Computed values

LaRhP (space group I41md, No. 109), -1.6% [110] uniaxial strain by r2SCAN+rVV10 -> volume 20.2 Å³/atom